First-principles data

Zn₂SnO₄ (P₄₁₂₂) doped with Ti on 3.12% of the Zn sites (7.7×10²⁰ cm⁻³), dopants: neutral and periodic, site neighbors: 6 O, lattice: undoped r2SCAN, SOC: off; r2SCAN (remark: not checked against measurements); mean energy of the lowest minority-spin Ti d level in the conduction band (above the valence band edge): 4.36 eV; bottom of the lowest minority-spin Ti d level in the conduction band (above the valence band edge): 4.16 eV; top of the lowest minority-spin Ti d level in the conduction band (above the valence band edge): 4.70 eV; filling of the lowest minority-spin Ti d level in the conduction band: 0.0 %; share on Ti of the lowest minority-spin Ti d level in the conduction band: 64 %